Compound; Space group; Case; Theory; Remark; Result
HfN; Fm-3m; free-standing 0.76 nm diameter [100] nanowire, 18 atoms per repeat, as Hf9N9, 300 K, current along the wire; RPBE on rescaled r²SCAN geometries; not checked against measurements; "ballistic conductance at -0.2 eV relative to the Fermi level 5.05 G₀; ballistic conductance at -0.1 eV relative to the Fermi level 5.70 G₀; ballistic conductance at +0.1 eV relative to the Fermi level 8.08 G₀; ballistic conductance at +0.2 eV relative to the Fermi level 9.40 G₀"
Pt2Si; I4/mmm; isolated [100] wire in vacuum, 0.63 nm in diameter,, longitudinal transport at 300 K, one 8-atom Pt5Si3 unit per period; RPBE on rescaled r²SCAN geometries; "not checked against measurements; partly reconstructed from the ideal cut; gapped, so only thermal carriers conduct and the value is very unsure"; "conductance in the ballistic limit 1.26 G₀; ballistic conductance per unit area 0.304 ×10¹⁵ S/m²; ballistic conductance per unit area relative to bulk 0.621; bulk-normalized conductivity (CRTA, same τ as bulk) 0.347"